Simulation summary

PBE0-D3(BJ) gives gaseous [Zn(SiMe3)2]2 a permanent dipole moment of 0.00 D, an energy of the highest occupied molecular orbital of -5.83 eV, a calculated ΔE_HOMO-LUMO of 4.07 eV, a ZPE of 1171.2 kJ mol⁻¹, a standard entropy S° at 298 K of 889 J/(mol K) and a harmonic frequency of the strongest IR band of 849 cm-1. scalar-relativistic r2SCAN gives a neutral Ar atom interacting with a neutral Hf atom in vacuum (lowest electronic state located, positive if the negative end points away from Hf) a dipole moment at a separation of 3.5 Å of -0.83 D. PBE0-D3(BJ) gives gaseous WCl6 a permanent electric dipole moment of 0.00 D, a HOMO level of -9.13 eV, a calculated E_LUMO − E_HOMO of 4.00 eV, a zero-point energy of 21.4 kJ mol⁻¹ and a standard entropy S° at 298 K of 414 J/(mol K). rev-vdW-DF2 gives gaseous Pt(C10H5F7NO)2 (C10H5F7NO has SMILES [O-]C(=Cc1ccccn1)C(F)(F)C(F)(F)C(F)(F)F) (from the crystal with space group P21/c, 2 formula units per primitive cell, hypothetical packing copied from the Pd analogue) a total dipole moment of 1.84 D, an average Pt-O bond distance of 1.997 angstrom and an average Pt-N bond distance of 2.041 angstrom.